Within PBEsol, Ca₂Mg₂PAsI₂ [No. 10] (remark: doubtful: the cell and its end members may not have kept one structure) is found to have an excess enthalpy over a mechanical mixture of P2/m Ca₄PAsI₂ and P2/m Mg₄PAsI₂ of 2.470 meV atom⁻¹.